Calculated properties

Formula, Symmetry, System, Method, Remark, Result
Ge4SeS3, P-1, "Nb on Ge's site, an ordered alloy, on the 2i site with 3 S neighbours at a mean 2.44 Å", DFT-HSE06, -, "shortest Nb–S bond length, q = -1 2.51 Å; off-center distance of the Nb dopant, charge state -1 0.81 Å; shortest Nb–S bond length, q = -2 2.50 Å; off-center distance of the Nb dopant, charge state -2 0.85 Å"
amorphous In-Ga-Zn oxide (In:Ga:Zn = 2:1:2), -, "O vacancy holding one H (charge 0; as H on metal; the missing O was bonded to 2 Ga and 1 Zn; nearest metals Ga at 1.7 Å, Zn at 1.9 Å, Ga at 2.3 Å, Zn at 3.0 Å and In at 3.4 Å)", HSE06 on r2SCAN geometries, not checked against measurements; a learned potential made the glass; it may ionize in a larger cell; this form is never the stable one in HSE06, "root-mean-square width of the entire electron spin resonance spectrum arising from indium, gallium and hydrogen hyperfine interactions 127.6 mT; square root of the second central moment of the full EPR spectrum due to In, Ga and H hyperfine interactions without the nucleus contributing most 30.0 mT; participation ratio P of the spin distribution (~160-atom cell, whole cell = 1) 0.027"
amorphous indium zinc oxide with an atomic In:Zn ratio of 1:1, -, "In atom (bonded to 5 O at 2.10 to 2.22 Å) (the higher in coupling of 2 such), defect-free, melt-quenched sample 7", LAK on r2SCAN geometries, "such values missed their lab check, which had only other elements; a learned potential made the glass", nuclear quadrupole interaction constant C_Q(¹¹⁵In) 226 MHz
AlI₃* dissociation into AlI₂* and I* on Al-terminated Al₃Ti(110) with 17.9 preadsorbed Ti atoms per nm², -, simulation cell of 1.4 nm² in the surface plane, optB88-vdW//rev-vdW-DF2, the same calculation in rev-vdW-DF2 missed its lab check on clean surfaces' barriers; the surface itself rearranges; the program warned about an electronic state; an adsorbate has partly split; it may split as it lands; the saddle is mainly another motion than the bond's breaking; further bonds break past the saddle, activation energy (Ea) relative to the adsorbed reactant state 0.03 eV
"aminated monoclinic HfO₂(001) (bridging NH₂: 3.8 nm⁻², bridging OH: 3.8 nm⁻²)", -, "F atom (bonded to B) of intact adsorbed BF3, adsorbed at a surface density of 0.95 × 10¹⁴ per cm²", r2SCAN ΔSCF on r2SCAN+rVV10 geometries, "its lab check passed, but had no case like this; the surface is metastable, as it has a lower form", "F 1s core ionization energy (relative to the vacuum level of the surface with no adsorbate, calibrated using one experimental peak) 690.46 eV"
niobium diboride (NbB₂), P6/mmm, "vacancy-assisted vanadium migration, replacing niobium, with a niobium-site vacancy as its partner", DFT-r2SCAN, -, Bader charge on V at the saddle point 1.13 e; V magnetic moment at the saddle point 0 Bohr magnetons; transition-state relaxation volume -0.8 Å^3; closest V-B contact in the saddle-point configuration 2.23 Å; closest V-Nb contact in the saddle-point configuration 2.49 Å
"Hf₀.₅Zr₀.₅O₂ in the tetragonal P42/nmc structure with Er replacing 6.25% of the cations, charge-balanced by vacancies on 1.56% of the O sites", -, "epitaxially strained to the (001) plane of the polar phase at -2% biaxial strain, in its own lowest-energy orientation, single Hf₁₅Zr₁₅Er₂O₆₃ SQS", DFT-r2SCAN, the same calculation in r2SCAN+rVV10 missed its lab check, film energy relative to the polar orthorhombic phase (Pca2_1) film 17.1 meV per formula unit
reaction MoCp2Cl2(g) + 5/7 (CH3)3CNH2(g) → Mo(s) + 16/7 CpH(g) + 5/7 CH3CN(g) + 2 HCl(g), -, -, ωB97M-V with measured sublimation enthalpies, this method missed its lab check, ΔrH(298 K) 2.43 eV
reaction Rh(cod)(Cp)* + O* → Rh(cod)* + cyclo[CH(O)CHCHCHCH]* on Rh(211), -, "cod: 1,5-cyclooctadiene", RPBE//rev-vdW-DF2, "an adsorbate's ring lies on the surface, and has nearly left its metal; only an estimate, as no saddle converged", activation energy relative to the separately adsorbed reactants 1.24 eV
Al(CH₃)₂Cl on Al-terminated γ-TiAl(110) with 7.3 Br nm⁻² preadsorbed, -, simulation cell of 1.37 nm² in the surface plane, rev-vdW-DF2, the surface itself rearranges; the layer has a lower arrangement that the search missed; may include a further rebuilding of the surface, net Bader charge of the adsorbate -0.03 e; adsorbate-induced work function change -0.37 eV; highest unscaled harmonic adsorbate frequency ω_max 3020 cm⁻¹
hydroxylated m-ZrO₂(001) (7.5 bridging OH nm⁻²), -, "reaction O-H* + O-Hf(C5H5)(NMe2)2* → (O)2Hf(C5H5)(NMe2)* + HNMe2 (later ligand exchange; following O-H* + HfCp(NMe2)3 → O-Hf(C5H5)(NMe2)2* + HNMe2; the grafted Hf is bonded to two O and one OH of the surface), 1.07 nm² slab cell", ωB97M-V//r2SCAN+rVV10, "r2SCAN+rVV10 missed its lab check on barriers; the path ends above the lowest product, and the step's own rise may be far lower", overall kinetic barrier for reaction and desorption (largest cumulative climb between any state and a later one) 1.06 eV
the gas-phase protolysis Co(Me-amd)2 + HCOOH → Co(Me-amd)(HCOO) + HMe-amd, -, "HMe-amd: N,N'-dimethylacetamidine, Me-amd: N,N'-dimethylacetamidinate", PW6B95-D3(BJ)//ωB97X-D3(BJ), the same calculation in ωB97M-V missed its lab check on transition metals' reaction enthalpies, H(products) − H(reactants) at 298 K -27.9 kJ/mol
HfZrO4, Pc, "interstitial O, net spin 1 μB at charge -1 and 0 μB at charge -2", DD-r2SCAN, "one charge is never the lowest (negative U); the host also self-traps holes; such barriers missed their lab check, and real ones can be far lower", Marcus barrier for valence-band hole capture by the -2 charge state 0.02 eV
(101) surface of α-cristobalite SiO₂ bearing 2.4 trimethylsiloxy and 2.4 OH groups per square nanometer, -, "Al atom (bonded to C and 2 Cl, and to O of the surface) of intact adsorbed AlMeCl2, adsorbed at a surface density of 0.61 × 10¹⁴ per cm²", PBEsol ΔSCF on r2SCAN+rVV10 geometries, not checked against measurements; one of several forms of this termination, core-level Al 2p3/2 binding-energy shift (relative to Al bonded to C and 2 Cl in gaseous AlMeCl2) -2.20 eV
"aqueous cleavage of the Zn-O bond of Zn(OH)(H2O)2-OZn(OH)(H2O)2 (a cluster model of an oxide of In, Ga, Zn or Sn, such as IGZO or ITO) by Cl⁻", -, "3 additional explicit H₂O, etchant at 1 mol L⁻¹, path starting with binding of the new group at the metal center", LC-ωPBE-D3(BJ)/SMD//B3LYP-D4, "this method missed its lab check; includes the metal's uptake of water; the metal may hold too few waters; forms with a further bridge, which can be much lower, were left out", "G_rel of the reactant complex (RC) at 25 °C, with the infinitely separated reactants set to zero -11.5 kJ/mol; ΔG(separated reactants → intermediate) at 25 °C, with the bond still intact and a new ligand other than water on the metal -33.2 kJ/mol"
gaseous SiBrI2, -, name: bromodiiodosilyl radical, binary-encounter-Bethe (BEB) theory on Hartree-Fock orbitals with an ωB97M-V threshold, this method missed its lab check, maximum total electron-impact ionization cross section 17.1 Å²
amorphous In-Ga-Zn oxide (In:Ga:Zn = 2:1:3), -, "Ga atom (with a share of the trapped electrons; neighbours O at 1.87, 1.90 and 1.93 Å; nearest metal Zn at 2.69 Å; 1.65 Å from the defect) at an O vacancy (charge 0; the missing O was bonded to 1 In, 1 Ga and 1 Zn; nearest metals Ga at 1.7 Å, Zn at 1.7 Å, In at 2.2 Å, In at 3.0 Å and Zn at 3.3 Å)", DFT-r2SCAN, such values missed their lab check; a learned potential made the glass, ⁷¹Ga quadrupolar coupling constant C_Q -16.1 MHz; electric field gradient asymmetry parameter 0.86
the reaction Al(CH3)3* → Al(CH3)2* + CH3* on Al/Ir-terminated IrAl(110) precovered with 2.9 PF3 per nm², -, 1.02 nm² cell, harmonic transition-state theory on optB88-vdW//rev-vdW-DF2, "the same calculation in rev-vdW-DF2 missed its lab check on clean surfaces' barriers; a bond is so stretched that an adsorbate may be little more than its pieces; an adsorbed state may be short-lived; no saddle, as the path falls straight to the products", lg(k_fwd/s⁻¹) at 200 °C 12.9; lg(k_fwd/s⁻¹) at 300 °C 13.0; lg(k_fwd/s⁻¹) at 400 °C 13.1
a-InGaZnO₄ with OH (reconstructed) + 6.9 HF nm⁻², -, "recoil ejection of GaF2 from the surface, individual trajectory after a 11.92 eV surface-normal kick toward the vacuum on GaF₂ as a whole, linked to the slab by 2 Ga–O bonds, its Ga located 1.08 Å below the uppermost atom, 1.16 nm² cell at 0 K", r2SCAN molecular dynamics, a learned potential made the glass, force on GaF₂ at 11.8 fs (positive back toward the surface) 4.76 eV/Å; force on GaF₂ at 23.8 fs (positive back toward the surface) 5.28 eV/Å; force on GaF₂ at 38.8 fs (positive back toward the surface) 4.85 eV/Å; force on GaF₂ at 56.8 fs (positive back toward the surface) 3.96 eV/Å; force on GaF₂ at 82.3 fs (positive back toward the surface) 1.95 eV/Å; force on GaF₂ at 113.8 fs (positive back toward the surface) 0.57 eV/Å
breakdown of CH₂C(O)CC(CH)O* into CH₂C(O)CCO* and CH* on an Ir(211) surface carrying a preadsorbed O layer of 3.7 atoms per nm², -, simulation cell of 1.09 nm² in the surface plane, optB88-vdW//rev-vdW-DF2, the same calculation in rev-vdW-DF2 missed its lab check on clean surfaces' barriers, activation energy (Ea) relative to the adsorbed reactant state 1.37 eV; reverse barrier referenced to the products adsorbed separately 1.41 eV; ΔETS relative to the clean surface (gas-phase reference for both) 1.29 eV
amorphous indium gallium oxide with an atomic In:Ga ratio of 1:2, -, "In atom (bonded to 5 O; 3.03 Å from the defect) at an O vacancy holding two H (charge +2; as one H on metal and a hydroxyl; the missing O was bonded to 1 In and 2 Ga; nearest metals Ga at 1.9 Å, In at 2.2 Å, Ga at 2.5 Å, Ga at 2.8 Å and Ga at 3.6 Å)", LAK on r2SCAN geometries, "such values missed their lab check, which had only other elements; a learned potential made the glass", nuclear quadrupole interaction constant C_Q(¹¹⁵In) 299 MHz
diamond-cubic germanium, Fd3̄m, "Liᵢ–Al(Ge) pair, at the measured lattice, charge 0, C3v symmetry, local vibrational mode: the 2nd highest of 4, 2-fold degenerate", DFT-r2SCAN, -, Δω_harm (⁷Li → ⁶Li at the defect) 22.7 cm⁻¹
intact Si-O bond near the HfO₂/SiO₂/Si(110) interface, -, "1.0 Å into the amorphous SiO2 from interface 1, the upper (110) face of Si against SiO2, total charge 0, reaction: among the atoms of Si-O + H2, a step that breaks H-H and forms O-H and Si-H", DFT-r2SCAN, one path at one site in one model; a more direct path may be much lower; may include a change elsewhere in the stack; the reactants have a lower arrangement; not checked against measurements, forward barrier height 1.35 eV
NbOI₂-type monolayer NbOI₂, -, "at +4% strain along the halogen-bridged axis with the other axis held, in a form with no polar shift, on the polar form's lattice", DFT (LDA), not checked against measurements; it has no polar well, E − E_polar 0.0 meV per 8-atom cell